First-principles data

rhombohedral KTl (space group #160)
functional: r²SCAN
V/N: 44.8 Å3/atom

rhombohedral MnTe₂Tl (space group #160)
functional: r²SCAN
magnetization M: 1.01 μB per atom

rhombohedral B₂BaO₆Zr (space group #148)
functional: HSE06
calculated E_gap: 6.16 eV

monoclinic BiKPt (space group #11), spin-restricted
functional: r²SCAN
heat of formation: -0.38 eV atom⁻¹